Calculated properties

Q: What does HISS give for Mo2N (R-3m)?
A: The calculated band gap is 0.0 eV.
Experimentally, Mo2N (phase not stated) has a band gap of 0 eV (a metal, no gap).

Task: estimate the hybrid DFT (HSE06) result for Co2Fe3 (C2/m) (under biaxial strain of +2.4% in the (001) plane).
Answer: calculated band gap 0.0 eV

Q: What does MS2 give for TaSiCSn (R3m)?
A: The calculated band gap is 0.0 eV.

Task: estimate the r²SCAN0 result for Ga4Al3NP6 (R3m).
Answer: calculated band gap 2.1 eV

Task: estimate the hybrid DFT (HSE06) result for Y2SiMoO8 (I-4) (under biaxial strain of +1.2% in the (001) plane).
Answer: calculated band gap 3.7 eV

Q: What does DFT (r2SCAN) give for α-CuInSe2 (at a pressure of 4 GPa)?
A: The calculated band gap is 0.2 eV.
Measurements on CuInSe2 (chalcopyrite, I-42d) at ambient pressure find a band gap of 1.0 eV (298 K).

Task: estimate the DFT-PBEsol result for ScYAlN3 (P-3m1).
Answer: calculated band gap 0.2 eV

Q: What does DFT (r2SCAN) give for Ti6AlSn (P4/mmm)?
A: The calculated band gap is 0.0 eV.

Q: What does GFN1-xTB (tight binding) give for Si2CGe (Pmn21) (+2.4% [010] uniaxial strain)?
A: The calculated band gap is 0.0 eV.

Task: estimate the DFT (r2SCAN) result for MnSTe (F-43m) (constrained to the ReSTe lattice).
Answer: calculated band gap 0.0 eV

Q: What does WC give for MgHfN2 (R-3m)?
A: The calculated band gap is 1.1 eV.

Task: estimate the DFT (r2SCAN) result for ordered Sc0.5In0.5N (R3m) (+1.5% [0001] uniaxial strain).
Answer: calculated band gap 1.6 eV